Fe3Ir13 (space group Amm2)
functional: DFT (r2SCAN)
mass density: 19.90 g cm⁻³
decomposition energy ΔE<sub>d</sub> (compound minus competing phases): 29 meV/atom
cohesive energy of the solid: 6.73 eV/atom
density of states at the Fermi level: 0.80 per eV per atom

B2 ScCo
functional: DFT (r2SCAN)
magnetization M: 0.00 μB/atom